{"compound": "interstitial oxygen in amorphous indium gallium zinc oxide (In:Ga:Zn = 2:1:3)", "system": "O_a–O_b peroxo species when q = 0, r(O_a–In) = 2.09, 2.19 Å, r(O_b–In) = 2.20 Å, r(O_b–Zn) = 2.24 Å", "method": "HSE06 (relaxed in HSE06)", "remark": "a learned potential made the glass; not checked against measurements, and a related check on crystals missed; the RPA puts such levels lower in energy; one site in one model", "(0/2−) transition level below the conduction band [eV]": 0.96}